Computed values

With rVV10, we obtain for Ga4S2SeTe (P3m1) (remark: doubtful: the gap is so narrow that the bands may be inverted) a conduction-band effective mass of 0.12 m0. With LDA, we obtain for hexagonal CdH2O2 (+1.5% strain applied along the [11-20] axis) a conduction-band effective mass of 0.30 m0.